When Ba5Pd2Bi (space group #140) is calculated with r2SCAN, the mean net atomic charge of Ba from Bader analysis is 1.02 e, the mean net atomic charge of Pd from Bader analysis is -1.56 e and the mean net atomic charge of Bi from Bader analysis is -1.91 e.